Computed values

crystal & system & method & remark & E$_f$ [CH$_4$(g)/H$_2$O(g)/H$_2$(g) reference] [eV] \\
\hline
CH$_2$OH on ethylbenzene-modified Mo(321) (1.2 ethylbenzene molecules nm⁻²) & 1.67 nm² cell, PhEt: ethylbenzene & RPBE//rev-vdW-DF2 & the same calculation in rev-vdW-DF2 missed its lab check on clean surfaces & 1.13 \\